α-cristobalite SiO$_2$(101) with single silanols (one OH per surface Si) at 4.9 per nm², reaction O-ZnMe* + H → O-Zn* + CH4 (ligand's removal by a hydrogen atom; following O-H* + ZnMe2 → O-ZnMe* + CH4; the grafted Zn is bonded to one O of the surface), 1.63 nm² cell by transition-state theory on ωB97M-V//r²SCAN+rVV10 with a CCSD(T) cluster correction (remark: not checked against measurements) => log10 r (r in s⁻¹ per free site), from the gas phase at 1 Torr and 100 °C -5.0, log10 r (r in s⁻¹ per free site), from the gas phase at 1 Torr and 200 °C -2.9, log10 r (r in s⁻¹ per free site), from the gas phase at 1 Torr and 300 °C -1.5, log10 r (r in s⁻¹ per free site), from the gas phase at 1 Torr and 400 °C -0.5
aqueous-phase acidic hydrolysis of the silicon–nitrogen bond by H$_3$O⁺ in silicon nitride modeled as the SiF$_3$-NHSiH$_3$ cluster, 2 further explicit waters, etchant at 1 mol/L, associative path by B3LYP-D4/C-PCM (remark: this method missed its lab check; ωB97M-V's Si-N barriers are far below those from measured etch rates) => ΔG at 25 °C from the lower to the upper of the two points defining the ωB97M-V barrier 49.3 kJ mol⁻¹
SiCl$_3$ adsorbed on the Si-terminated Mo$_3$Si(110) surface pre-covered by 14.8 F nm⁻², 1.35 nm² cell by rev-vdW-DF2 (remark: the surface itself rearranges; the layer rearranges into a higher form than its reference, and a lower one may exist; the layer has a lower arrangement that the search missed; may include a further rebuilding of the surface) => q$_{Bader}$(ads) -0.02 e, adsorption-induced work function shift Δφ -0.23 eV, maximum harmonic vibrational wavenumber of the adsorbate 559 cm-1
SiH4 adsorbed on Ru/Si-terminated CsCl-type RuSi(110) precovered with 6.2 CO per nm², 0.97 nm² cell by rev-vdW-DF2 (remark: this method missed its lab check on clean surfaces; it may split as it lands) => E$_{ad}$ (negative = bound) -0.95 eV